DFT results

compound  symmetry  case  theory  remark  result
zinc-blende Si0.5Ge0.5  -  Fe_Si defect, alloy with ordered site occupancies, energetically preferred defect structure taken separately for each charge  DFT-HSE06  not checked against measurements  change in formation energy at a hydrostatic volume change of -1.5% (charge -1, Fermi level at the valence band top) 32 meV; change in formation energy at a hydrostatic volume change of +1.5% (charge -1, Fermi level at the valence band top) -33 meV; change in formation energy at -2% biaxial strain in the (001) plane in the most favourable orientation (charge -1, Fermi level at the valence band top) -70 meV; change in formation energy at +2% biaxial strain in the (001) plane in the most favourable orientation (charge -1, Fermi level at the valence band top) -248 meV; change in formation energy at -1% strain under uniaxial stress along [110] in the most favourable orientation (charge -1, Fermi level at the valence band top) -62 meV; change in formation energy at +1% strain under uniaxial stress along [110] in the most favourable orientation (charge -1, Fermi level at the valence band top) -59 meV
bare (0001)-oriented ruthenium surface  -  O atom (bonded to C, and to Ru of the surface; one of 4 alike) of intact adsorbed dicobalt hexacarbonyl tert-butylacetylene, adsorbed at an areal density of 0.63/nm²  r2SCAN ΔSCF on r2SCAN+rVV10 geometries  its lab check passed, but had no case like this; partly dissociated, with a bond stretched by over 18%  core-level O 1s binding energy (from the Fermi level, calibrated to one measured line) 530.73 eV
α-AlF3(01-12) at the hexacoordinated surface site  -  reaction Al* + 3 F* + H2(g) → Al vacancy + AlHF2(g) + HF(g) at a top Al atom (originally bonded to 6 F), cell area 1.92 nm²  rev-vdW-DF2//r2SCAN+rVV10  r2SCAN+rVV10 missed its lab check on which materials etch  overall reaction energy per atom removed 6.33 eV
magnesium aluminium oxide  Fd-3m  spinel-type structure, shear on the (111) plane in the [11-2] direction, remaining stresses relaxed to zero  DFT-r2SCAN  -  volume change (at 1.4% shear strain) 0.0 %; volume change (at 3.5% shear strain) 0.0 %; volume change (at 7% shear strain) -0.1 %; volume change (at 10.5% shear strain) -0.3 %; volume change (at 14% shear strain) -0.7 %; volume change (at 17.5% shear strain) -1.1 %
near-interface In_As in the HfO2/In-terminated InAs(001) system  -  1.1 Å into the InAs from interface 2, the lower cation-terminated (001) face of InAs against HfO2, at a site bonded to 4 In  DFT-HSE06  one site in one model; one charge is only metastable; includes a wider rearrangement of the stack; not converged with the cell's size; this method missed its lab check  transition level above valence band of InAs (+2/0) 0.37 eV; transition level below conduction band of InAs (+2/0) -0.12 eV; transition level above valence band of amorphous HfO2 (+2/0) 2.52 eV; transition level below conduction band of amorphous HfO2 (+2/0) 3.04 eV
bare (111)-oriented platinum surface  -  surface Pt atom (bonded to H and 9 Pt, and to 2 B of the adsorbate; 0.2 Å above the adsorbate-free surface's top heavy atom) beside reacted B2H6 (split into B2H3 (on Pt) and 3 × H (on Pt)), adsorbed at an areal density of 0.94/nm²  r2SCAN on r2SCAN+rVV10 geometries  other products may be lower  Bader charge of Pt (ground state) -0.24 e; Bader charge of Pt (with the core hole, counting its charge) -0.15 e
hydroxylated m-HfO2(-111) with 2.3 terminal and 2.3 bridging OH groups per nm²  -  band of the Ta-O stretch of O bonded to Hf and Ta (one mode per cell) at the reacting site after the step O-H* + TaCl5 → O-TaCl4* + HCl, simulation cell of 1.3 nm²  r2SCAN+rVV10  such values missed their lab check in r2SCAN+rVV10; the product may have lower forms  harmonic wavenumber 808 cm-1; harmonic wavenumber with D in place of H 809 cm-1
3C polytype of SiC (F-43m) with titanium substituting for 6.25% of the silicon at a dopant density of 3.0×10²¹ cm⁻³  -  periodic charge-neutral doping, pristine r2SCAN lattice constants, SOC not included  TASK on r2SCAN geometries  not checked against measurements  shift on doping of the lowest level into which the conduction band edge splits -3.031 eV; spectral weight of the lowest level into which the conduction band edge splits 7 %; shift on doping of the second-lowest level into which the conduction band edge splits 0.014 eV; spectral weight of the second-lowest level into which the conduction band edge splits 84 %
Bi at the Σ11 (332)[1-10] symmetric tilt grain boundary in fcc Cu  -  substituting on the most compressed Cu site, one solute atom per 1.20 nm²  DFT-r2SCAN  this method missed its lab check  segregation energy from a substitutional site in bulk Cu (negative if bound) -0.15 eV
Ge(111) capped by a monolayer of H, one on each topmost Ge  -  etch step Br2(g) → Br (on a further Ge and a further Ge) + Br (on a further H), with the surface's Ge-Ge and Ge-H parted, which frees HBr (the first reaction of Br2 near the Ge-Ge back bond of (*Ge)GeBr3; once the site has reacted with 2 HBr), cell area 1.25 nm²  r2SCAN+rVV10  the saddle may be that of another motion  zero-point correction to the activation barrier (from the adsorbed state) 0.01 eV; zero-point correction to the transition-state energy (relative to the separated reactants) 0.02 eV
bare Ni(111)  -  ordered monolayer of the phosphonic acid C12H27O3P (R-PO(OH)2 → RPO3H* + ½ H2, R = dodecyl), 3.85 molecules per nm², 1 per cell  rev-vdW-DF2  not checked against measurements  reaction energy per molecule (from the uncoated surface and the gas, negative if favourable) -2.31 eV; reaction energy per area (from the uncoated surface and the gas, negative if favourable) -8.9 eV/nm²; work function of the uncoated surface 5.37 eV
bromellite (beryllium monoxide)  -  Cd_Be defect, atoms exchanged with reservoirs of the pure elements  r2SCAN with HSE06 band edges  not converged with the cell's size; not checked against measurements  formation energy with Fermi level in mid gap 6.63 eV; most stable charge with Fermi level in mid gap 0.00 e
cubic diamond (carbon)  -  Mo_C defect, charge 0, spin 1, about Td symmetry, nucleus: Mo with 12 C at 1.86 to 2.59 Å, part of the defect and with the most spin  PBEsol on HSE06 geometries  transition-metal guests' couplings missed their lab check; the orbital term is left out, and may be large  isotropic ⁹⁵Mo hyperfine coupling a 29.6 MHz; axial ⁹⁵Mo hyperfine coupling b (A∥ = a + 2b) 0.00 MHz
titanium(IV) carbide  Fm-3m  sulfur diffusing interstitially, S on the C site with that atom kicked out in the ground state, at the highest saddle point for 3D diffusion, where S has 2 C and 2 Ti neighbors  DFT-r2SCAN  -  Bader charge of S -0.10 e; Bader volume of S 11.2 Å³
amorphous Ga2O3  -  Ga atom (bonded to 4 O at 1.78 to 1.93 Å), defect-free, quenched sample 7  DFT-r2SCAN  such values missed their lab check; a learned potential made the glass  quadrupole coupling C_Q of ⁷¹Ga 24.8 MHz; field-gradient asymmetry η 0.88
TiC(001)/P4mm-PbZr0.5Ti0.5O3(001)/TiC(001) capacitor under short-circuit boundary conditions  -  16 cation planes thick, ending in (Zr,Ti)O2 below and PbO above, ordered alloy, rock-salt TiC strained to fit the film, abrupt single-domain model, polarized away from the top interface  PBEsol with a finer k-mesh on r2SCAN+rVV10 geometries  the same calculation in HSE06 missed its lab check; the electrode is strained by up to 7.7%; carriers spilled into the film in r2SCAN+rVV10, so barriers and fields reflect a pinned band edge, not the interface  electron barrier (interface that the polarization points away from) 1.34 eV; electron barrier (interface that the polarization points toward) -0.14 eV; hole barrier (interface that the polarization points away from) 1.08 eV; hole barrier (interface that the polarization points toward) 2.56 eV
hexagonal lanthanum sesquioxide  -  O_i-Zr_La associate, charge 0, spin 1/2, about Cs symmetry, nucleus: La with 7 O at 2.37 to 2.71 Å, 2.55 Å from the atom with the most spin, mean of 2 alike  DFT-HSE06  this charge is never the stable one  net spin on the atom (in its Voronoi cell) -0.002 electrons; net d spin on the atom (in its PAW sphere) -0.001 electrons
osmium  P6_3/mmc  magnesium diffusing by the vacancy mechanism, occupying the Os lattice site, associated with a missing Os atom  DFT-r2SCAN  -  Bader charge of Mg (at the transition state) 1.61 e; magnetic moment of Mg (at the transition state) 0 μB; relaxation volume (at the transition state) 1.4 Å³; shortest Mg-Os distance (at the transition state) 2.69 Å
amorphous In-Ga-Zn-O (In:Ga:Zn = 1:2:1)  -  O atom (bonded to 2 Ga and 1 Zn; 3.84 Å from the defect) at an O vacancy (charge +2; the missing O was bonded to 2 In, 1 Ga and 1 Zn; nearest metals Ga at 2.1 Å, In at 2.3 Å, Zn at 2.6 Å, In at 3.1 Å and Zn at 3.3 Å)  DFT-r2SCAN  not checked against measurements; a learned potential made the glass; without the cell's charged background, about 0.2 eV higher per unit of positive charge; with the core hole its sign may differ  initial-state O 1s binding-energy shift (relative to its element's mean in the defect-free film) 0.01 eV; initial-state O 1s binding-energy shift (relative to the same atom without the defect) 0.17 eV
boron nitride  P6_3/mmc  layered hexagonal, shear on the (0001) plane toward [2-1-10], all other stress components held at zero  r2SCAN+rVV10  -  strain energy (at 1.4% shear strain) 0.0 meV/atom; strain energy (at 3.5% shear strain) 0.2 meV/atom; strain energy (at 7% shear strain) 0.8 meV/atom; strain energy (at 8.8% shear strain) 1.1 meV/atom; strain energy (at 10.5% shear strain) 1.5 meV/atom; strain energy (at 12.2% shear strain) 1.9 meV/atom
zircon-type ZrSiO4  -  v_O-N_O associate, charge +3, atom: N with 1 O at 1.56 Å, 1 Si at 1.81 Å and 2 Zr at 2.25 to 2.38 Å, part of the defect  DFT-r2SCAN  -  Bader charge of N (ground state) -1.11 e
amorphous Ga-Zn mixed oxide with a molar Ga-to-Zn ratio of 1:2  -  Ga atom (bonded to 4 O; 3.35 Å from the defect) at an O vacancy holding one H (charge -1; as H on metal; the missing O was bonded to 1 Ga and 3 Zn; nearest metals Ga at 1.7 Å, Zn at 1.9 Å, Zn at 2.1 Å, Zn at 2.3 Å and Ga at 3.5 Å)  DFT-r2SCAN  such values missed their lab check; a learned potential made the glass; metals trap two of the electrons, and in HSE06 such forms are almost never as stable as charge +1  quadrupole coupling C_Q of ⁷¹Ga 11.1 MHz; field-gradient asymmetry η 0.76
Ge-doped AlP (F-43m, 3.8×10²⁰ cm⁻³, 1.56% of Al sites substituted)  -  periodic charge-neutral doping, pristine r2SCAN lattice constants, SOC not included  LAK on r2SCAN geometries  not checked against measurements; dopant states pin the Fermi level, so the carrier count is an estimate  mean energy of the majority-spin Ge s level in the conduction band (above the valence band edge) 2.45 eV; bottom of the majority-spin Ge s level in the conduction band (above the valence band edge) 2.25 eV; top of the majority-spin Ge s level in the conduction band (above the valence band edge) 2.52 eV; filling of the majority-spin Ge s level in the conduction band 62 %; share on Ge of the majority-spin Ge s level in the conduction band 29 %
bare Mo(110)  -  band of the rock of CH3 bonded to N (the 2nd highest in wavenumber of 4 such; one mode per cell) at the reacting site after the step SiMe3(NMe2) → SiMe3* + NMe2*, 1.1 nm² cell  rev-vdW-DF2  not checked against measurements; the product may have lower forms  infrared intensity (per cell, field normal to the surface) 0.0 km/mol